BEEF-vdW predicts that Zn$_3$Pd$_8$P$_2$ (110) (Cmmm, no. 65) (13.0 Å slab) has an electronic DOS in a window of about ±0.2 eV centered on the Fermi energy of 0.300 states/eV per atom.

r2SCAN gives AgMg$_2$BaSi (100) (I4mm, no. 107) (4.5 Å slab) an electronic DOS in a window of about ±0.2 eV centered on the Fermi energy of 0.473 states/eV per atom.

HSE06 predicts that CaBa$_5$ (110) (P4/mmm, no. 123) (10.3 Å slab) has an electronic DOS in a window of about ±0.2 eV centered on the Fermi energy of 1.127 states/eV per atom.

LDA predicts that RhCrTi$_2$ (110) (P4/mmm, no. 123) (8.5 Å slab) has an electronic DOS in a window of about ±0.2 eV centered on the Fermi energy of 1.099 states/eV per atom, a DOS spin polarization near E$_F$ of -14.37 % and a maximum local spin moment of 1.274 Bohr magnetons.

vdW-DF3-opt2 predicts that PdAuIn4 (P4/mmm) has an electronic DOS in a window of about ±0.2 eV centered on the Fermi energy of 0.351 states/eV per atom.

r2SCAN predicts that Ti$_2$Hf$_2$C$_3$N (R$\bar{3}$m, no. 166) has an electronic DOS in a window of about ±0.2 eV centered on the Fermi energy of 0.224 states/eV per atom.

r2SCAN predicts that InNb$_4$Te$_4$Se$_4$ (001) (F$\bar{4}$3m, no. 216) (5.5 Å slab) has an electronic DOS in a window of about ±0.2 eV centered on the Fermi energy of 0.826 states/eV per atom.

PBEsol gives AlB2-type TaB$_2$ (11$\bar{2}$0) (9.3 Å slab) an electronic DOS in a window of about ±0.2 eV centered on the Fermi energy of 0.303 states/eV per atom.

PBEsol gives Ga$_2$Au$_5$Ge$_2$ (100) (C2/m, no. 12) (10.7 Å slab) an electronic DOS in a window of about ±0.2 eV centered on the Fermi energy of 0.382 states/eV per atom.

HSE06 gives In$_2$Ag$_{13}$ (110) (P$\bar{1}$, no. 2) (7.8 Å slab) (remark: doubtful) an electronic DOS in a window of about ±0.2 eV centered on the Fermi energy of 0.336 states/eV per atom.

r2SCAN gives AlY$_3$Se$_2$ (001) (Immm, no. 71) (19.0 Å slab) an electronic DOS in a window of about ±0.2 eV centered on the Fermi energy of 0.233 states/eV per atom.

r2SCAN predicts that CrTiSiN (R3m) has an electronic DOS in a window of about ±0.2 eV centered on the Fermi energy of 0.547 states/eV per atom, an average v$_F$ of 3.440 10⁵ m/s, a DOS spin polarization near E$_F$ of -6.59 % and a maximum local spin moment of 2.042 Bohr magnetons.

HSE06 predicts that RhSr$_6$Sb$_2$ (10$\bar{1}$0) (P$\bar{6}$2m, no. 189) (22.5 Å slab) has an electronic DOS in a window of about ±0.2 eV centered on the Fermi energy of 0.463 states/eV per atom.

LDA+SOC predicts that Al$_5$Co (P$\bar{3}$m1, no. 164) has an electronic DOS in a window of about ±0.2 eV centered on the Fermi energy of 0.486 states/eV per atom, a maximum local spin moment of 0.497 Bohr magnetons and a highest atom-resolved orbital moment m$_L$ in absolute value of 0.017 Bohr magnetons.

HSE06 predicts that In$_3$Pd$_2$Ca$_3$Ge (P$\bar{6}$2m, no. 189) (remark: doubtful) has an electronic DOS in a window of about ±0.2 eV centered on the Fermi energy of 0.310 states/eV per atom.

r2SCAN+D3(BJ)-ATM+SOC gives BaAu2InBi (I-4m2) an electronic DOS in a window of about ±0.2 eV centered on the Fermi energy of 0.481 states/eV per atom.